DFT results

formula & symmetry & system & method & remark & result \\
\hline
hafnium triselenide (HfSe3) & P2_1/m, monoclinic & Br dopant on a Se site, site 2e at 0.74 0.25 0.45 & HSE06 hybrid DFT & - & transition level above valence band (+1/0) 0.90 eV; transition level below conduction band (+1/0) 0.04 eV \\
ordered InAs0.5P0.5 & I-42d, tetragonal & missing P atom & r2SCAN+rVV10 with HSE06 band edges & further charges may be stable & transition level above valence band (+1/-1) 0.69 eV; transition level below conduction band (+1/-1) 0.22 eV \\
Cd3BeTe4 & P-43m, cubic & Li dopant on a Be site & DD-RSH-CAM & - & transition level above valence band (0/-1) 0.13 eV; transition level below conduction band (0/-1) 2.32 eV \\
KDyS2 & R-3m, rhombohedral & Zr dopant on a Dy site & HSE06 hybrid DFT & further charges may be stable; 4f levels left out & transition level above valence band (+1/0) 2.70 eV; transition level below conduction band (+1/0) 0.52 eV \\
Cs2CdSn3Se8 & P2_12_12_1, orthorhombic & Ba dopant on a Cs site, site 4a at 0.24 0.18 0.16 & HSE06 hybrid DFT & further charges may be stable & transition level above valence band (+1/0) 1.98 eV; transition level below conduction band (+1/0) 0.04 eV \\
rock-salt CdS & Fm-3m & Cd on S's site & r2SCAN with HSE06 band edges & - & transition level above valence band (+2/+1) 1.22 eV; transition level below conduction band (+2/+1) 0.02 eV; transition level above valence band (+1/0) 1.23 eV; transition level below conduction band (+1/0) 0.00 eV \\
SiAs4Se8 & F-43m, cubic & antisite As on the Si sublattice & r2SCAN+rVV10 with HSE06 band edges & - & transition level above valence band (+1/-1) 0.22 eV; transition level below conduction band (+1/-1) 0.81 eV \\
CdGaSbSe & R3m, rhombohedral & missing Ga atom & HSE06 hybrid DFT & further charges may be stable & transition level above valence band (+1/-1) 0.11 eV; transition level below conduction band (+1/-1) 0.86 eV; transition level above valence band (-1/-2) 0.64 eV; transition level below conduction band (-1/-2) 0.33 eV \\
α-quartz SiO2 & P3221 & Hf on Si's site next to S on O's site & r2SCAN meta-GGA & some electrons of Hf_Si–S_O(-2) may be the host's own; the host may rearrange around Hf_Si–S_O(-2) & transition level above valence band (0/-2) 6.24 eV \\
NaAgZnF4 & Imma, orthorhombic & missing F atom, site 8i at 0.23 0.25 0.04 & r2SCAN with HSE06 band edges & - & transition level above valence band (+1/-1) 2.84 eV; transition level below conduction band (+1/-1) 0.93 eV \\
sodalite-type Mg4P6N12S & - & Si dopant on a N site & r2SCAN with HSE06 band edges & - & transition level above valence band (+3/+2) 0.57 eV; transition level below conduction band (+3/+2) 5.78 eV; transition level above valence band (+2/+1) 1.25 eV; transition level below conduction band (+2/+1) 5.10 eV; transition level above valence band (+1/0) 3.26 eV; transition level below conduction band (+1/0) 3.09 eV \\
magnesium sulfide (MgS) & R3m, rhombohedral & Mg interstitial & r2SCAN with HSE06 band edges & further charges may be stable & transition level above valence band (+2/+1) 3.68 eV; transition level below conduction band (+2/+1) 0.85 eV; transition level above valence band (+1/0) 4.08 eV; transition level below conduction band (+1/0) 0.45 eV \\
ordered Mg0.5Cd0.25Zn0.25O & I-42m, tetragonal & N dopant on an O site & DD-RSH-CAM & - & transition level above valence band (+1/0) 1.80 eV; transition level below conduction band (+1/0) 2.76 eV; transition level above valence band (0/-1) 3.46 eV; transition level below conduction band (0/-1) 1.10 eV \\
Cs3LiTi7O16 & P1 & interstitial Cs & HSE06 hybrid DFT & further charges may be stable & transition level above valence band (+1/0) 3.81 eV; transition level below conduction band (+1/0) 0.75 eV \\
CsAgHfTe3 & P2_1/m, monoclinic & Nb dopant on a Hf site & r2SCAN+rVV10 with HSE06 band edges & - & transition level above valence band (0/-1) 0.67 eV; transition level below conduction band (0/-1) 0.10 eV \\
RbNbO3 & P4mm & N on O's site, site 2c at 0.5 0 0.6 & r2SCAN with HSE06 band edges & - & transition level above valence band (0/-1) 1.52 eV; transition level below conduction band (0/-1) 1.54 eV \\
hafnium tungstate (HfW2O8) & P2_13, cubic & F dopant on an O site, site 4a at 0.48 0.48 0.48 & r2SCAN with HSE06 band edges & further charges may be stable & transition level above valence band (+1/0) 4.06 eV; transition level below conduction band (+1/0) 1.38 eV \\
silver thioarsenate (Ag3AsS4) & Pmn2_1, orthorhombic & missing Ag atom, site 4b at 0.23 0.31 0.46 & HSE06 hybrid DFT & - & transition level above valence band (0/-1) 0.12 eV; transition level below conduction band (0/-1) 1.44 eV \\
Mg5(BO3)3F & Pnma, orthorhombic & missing F atom & HSE06 hybrid DFT & - & transition level above valence band (+1/0) 4.60 eV; transition level below conduction band (+1/0) 2.66 eV; transition level above valence band (0/-1) 5.55 eV; transition level below conduction band (0/-1) 1.71 eV \\
SrCa5S6 & C2/m, monoclinic & F dopant on a S site, site 8j at 0.24 0.33 0.75 & HSE06 hybrid DFT & - & transition level above valence band (+1/0) 3.38 eV; transition level below conduction band (+1/0) 0.05 eV \\
CdBeTe2 & I-42d, tetragonal & Li dopant on a Be site & r2SCAN+rVV10 with HSE06 band edges & - & transition level above valence band (0/-1) 0.09 eV; transition level below conduction band (0/-1) 2.64 eV \\
clinopyroxene CaMgGe2O6 & - & Al dopant on a Ge site & r2SCAN with HSE06 band edges & further charges may be stable & transition level above valence band (+2/0) 0.65 eV; transition level below conduction band (+2/0) 4.52 eV; transition level above valence band (0/-1) 1.41 eV; transition level below conduction band (0/-1) 3.76 eV \\
Ir2S3 & Pbcn & Ir vacancy & r2SCAN with HSE06 band edges & further charges may be stable & transition level above valence band (-2/-3) 0.54 eV; transition level below conduction band (-2/-3) 1.24 eV \\
SrCa2P2 & P-3m1, trigonal & Ca interstitial & r2SCAN+rVV10 with HSE06 band edges & further charges may be stable & transition level above valence band (+2/+1) 2.07 eV; transition level below conduction band (+2/+1) 0.25 eV; transition level above valence band (+1/0) 2.26 eV; transition level below conduction band (+1/0) 0.06 eV \\